Formula & Symmetry & System & Theory & Remark & Result \\
\hline
Mg4Rh5Zn & P4/mmm & - & DFT (r2SCAN) & - & N(E) within ~0.2 eV of E$_F$ 0.534 states/eV per atom \\
SrPdZnSn$_2$ & - & film with its surfaces parallel to the (100) planes, film thickness ~9 Å, plane indexed on the ordered lattice, Ni replacing the outermost Pd atoms & DFT (PBEsol) & - & N(E) within ~0.2 eV of E$_F$ 0.555 states/eV per atom \\
Y$_5$RhAu$_4$ & No. 123 & (110) face, film 9.9 angstroms in thickness & hybrid DFT (HSE06) & doubtful & N(E) within ~0.2 eV of E$_F$ 0.597 states/eV per atom \\
V$_4$Co$_5$ & No. 139 & - & DFT (PBEsol) & - & N(E) within ~0.2 eV of E$_F$ 1.134 states/eV per atom \\
Ti$_3$TaSn$_2$ & No. 164 & - & rVV10 & - & N(E) within ~0.2 eV of E$_F$ 0.774 states/eV per atom \\
Zr$_4$GaPN$_2$ & No. 187 & (11$\bar{2}$0) face, film 6.6 angstroms in thickness & DFT (PBEsol) & - & N(E) within ~0.2 eV of E$_F$ 0.538 states/eV per atom \\
Sc$_2$InSe & No. 194 & (11$\bar{2}$0) face, film 5.4 angstroms in thickness & DFT (PBEsol) & - & N(E) within ~0.2 eV of E$_F$ 0.951 states/eV per atom \\
MgPtAgGa & No. 216 & (110) face, film 4.5 angstroms in thickness & HISS & doubtful & N(E) within ~0.2 eV of E$_F$ 0.379 states/eV per atom \\
TaSnPtS$_6$ & No. 8 & 2D form, 2 layers thick & DFT (r2SCAN) & - & N(E) within ~0.2 eV of E$_F$ 0.398 states/eV per atom \\
Sr$_3$Au$_2$Ga$_4$ & No. 12 & (010) face, film 9.0 angstroms in thickness & DFT (r2SCAN) & - & N(E) within ~0.2 eV of E$_F$ 0.614 states/eV per atom \\
SrMgAg2Zn2 & P-3m1 & (11-20) surface, 9.0 Å film & DFT (PBEsol) & doubtful & N(E) within ~0.2 eV of E$_F$ 0.511 states/eV per atom \\
Ni$_2$MoGe$_3$ & No. 26 & (110) face, film 9.8 angstroms in thickness & DFT (r2SCAN) & - & N(E) within ~0.2 eV of E$_F$ 0.442 states/eV per atom \\
InTeS & No. 63 & (100) face, film 7.8 angstroms in thickness & DFT-LDA & doubtful & N(E) within ~0.2 eV of E$_F$ 0.400 states/eV per atom \\
Au$_5$Ag$_2$Cu & No. 139 & - & DFT (PBEsol) & doubtful & N(E) within ~0.2 eV of E$_F$ 0.238 states/eV per atom \\
Sc$_2$PtPd & No. 225 & (110) face, film 13.8 angstroms in thickness & hybrid DFT (HSE06) & - & N(E) within ~0.2 eV of E$_F$ 0.532 states/eV per atom \\
Ag$_2$Te$_2$Se & No. 12 & (010) face, film 8.2 angstroms in thickness & DFT-LDA & - & N(E) within ~0.2 eV of E$_F$ 0.387 states/eV per atom \\
Ta$_4$Co$_5$ & No. 139 & (100) face, film 4.0 angstroms in thickness & hybrid DFT (HSE06) & - & N(E) within ~0.2 eV of E$_F$ 0.378 states/eV per atom; spin polarization P close to the Fermi level 11.59 %; maximum spin magnetic moment on a single atom 1.867 μ_B \\
La2PdGe2 & C2/m & (010) surface, 4.4 Å film & vdW-DF3-opt1 & - & N(E) within ~0.2 eV of E$_F$ 0.652 states/eV per atom \\
Au$_2$Al & - & film with its surfaces parallel to the (110) planes, ~10 Å thick & hybrid DFT (HSE06) & - & N(E) within ~0.2 eV of E$_F$ 0.200 states/eV per atom \\
LaAuZn2 & Cmcm & (001) surface, 6.8 Å film & BEEF-vdW & - & N(E) within ~0.2 eV of E$_F$ 0.655 states/eV per atom \\
La5GaSe4 & I4/m & (100) surface, 14.4 Å film & DFT (PBEsol) & - & N(E) within ~0.2 eV of E$_F$ 0.582 states/eV per atom \\
CaFe$_2$SiP & - & film with its surfaces parallel to the (100) planes, ~8 Å thick, outermost Ca replaced by Ba & DFT (PBEsol) & - & N(E) within ~0.2 eV of E$_F$ 0.879 states/eV per atom; spin polarization P close to the Fermi level -36.74 %; maximum spin magnetic moment on a single atom 1.554 μ_B \\
RuB (ruthenium monoboride) & No. 71 & (010) face, film 4.9 angstroms in thickness & vdW-DF3-opt2 & - & N(E) within ~0.2 eV of E$_F$ 0.758 states/eV per atom \\
Ti$_3$AuAl$_2$ & No. 65 & - & DFT (r2SCAN) & - & N(E) within ~0.2 eV of E$_F$ 0.930 states/eV per atom \\
Pd$_5$Au$_2$Te & No. 139 & (100) face, film 10.2 angstroms in thickness & DFT (PBEsol) & - & N(E) within ~0.2 eV of E$_F$ 0.778 states/eV per atom \\
LaPdSb$_2$ & No. 129 & - & hybrid DFT (HSE06) & - & N(E) within ~0.2 eV of E$_F$ 0.505 states/eV per atom \\
CrNi5Zn4 & P4/mmm & - & DFT (PBEsol) & - & N(E) within ~0.2 eV of E$_F$ 0.555 states/eV per atom; polycrystalline shear modulus in the Voigt-Reuss-Hill approximation 80.16 GPa; Young's modulus (Voigt–Reuss–Hill average) 210.4 GPa; C$_{11}$ 312.0 GPa; C$_{12}$ 88.68 GPa; C$_{13}$ 162.4 GPa \\
Ba$_3$Ge$_4$ & No. 71 & - & r2SCAN+SOC & - & N(E) within ~0.2 eV of E$_F$ 0.491 states/eV per atom \\
La$_2$InGe & No. 38 & (010) face, film 9.2 angstroms in thickness & HSEsol & - & N(E) within ~0.2 eV of E$_F$ 0.814 states/eV per atom \\
Y$_3$Zn$_2$Si$_4$ & No. 12 & (001) face, film 15.7 angstroms in thickness & optB88-vdW & - & N(E) within ~0.2 eV of E$_F$ 0.364 states/eV per atom \\
LaPd$_6$Te$_2$ & No. 107 & (100) face, film 8.2 angstroms in thickness & DFT (r2SCAN) & - & N(E) within ~0.2 eV of E$_F$ 0.554 states/eV per atom \\
Y$_2$Rh$_2$Zn & No. 71 & - & vdW-DF-cx & - & N(E) within ~0.2 eV of E$_F$ 0.526 states/eV per atom \\